Calculated properties

* gas-phase reaction Ti(N(CH3)2)4 + Si(NH2)4 → Ti(NHSi(NH2)3)(N(CH3)2)3 + HN(CH3)2, second reactant: a molecular model of an amino group; surface modeled: silicon nitride: ωB97X-D3(BJ) (remark: the new group bends back onto the metal, which a surface may not allow) reaction entropy at 298 K and 1 bar -3.5 J/(mol K), zero-point contribution to the reaction enthalpy 3.8 kJ/mol
* wurtzite GaN [P63mc], As on N's site, charge 0, atom: N with 4 Ga at 1.96 Å, 5.2 Å from the defect: PBEsol ΔSCF on r2SCAN geometries (remark: such values missed their lab check) core-level N 1s binding-energy shift (relative to the perfect crystal) 0.03 eV
* cubic Mo₃Si [Pm-3n], point defect V_Mo: r2SCAN + dilute-defect thermodynamics (remark: this method missed its lab check on diffusion in compounds) effective (Arrhenius) formation energy at 300 °C (stoichiometric crystal) 2.03 eV, effective (Arrhenius) formation energy at 300 °C (0.2 at.% excess Mo) 2.51 eV, effective (Arrhenius) formation energy at 300 °C (0.2 at.% excess Si) 1.55 eV
* V_O defect in the vicinity of the interface between a-Al₂O₃ and the (001) surface of SnO, 1.1 Å into the amorphous Al2O3 from interface 1, total charge +1, reaction: H in the O vacancy → the vacancy + H on a nearby anion: r2SCAN+rVV10 (remark: one path at one site in one model; not checked against measurements) forward barrier 2.13 eV, reverse barrier 1.46 eV, reaction energy (final less initial state) 0.67 eV